At the a mean-field microkinetic model on r²SCAN+rVV10//rev-vdW-DF2 (worse than guessing on published processes) level, thermal ALD of PtSi on Si-terminated PtSi(011) (axes b < a < c) from Pt(MeCp)(CH3)3, then SiHCl3, then H2 (doses: 10 Pa for 2 s then 100 Pa for 10 s then 100 Pa for 10 s, with 5 s purges) (remark: this model missed its lab check; growth from the precursor alone may be false; the model has no sink for the precursor's carbon, so any that stays limits growth; saturation is unsure, as dense layers rebuild the surface; no growth of PtSi, with solid C favoured; that may be false, as this functional puts deposition too far uphill; not yet steady) shows a net Pt deposition per ALD cycle at 400 °C of 0.026 atoms/nm² and a net Si deposition per ALD cycle at 400 °C of 0.0059 atoms/nm².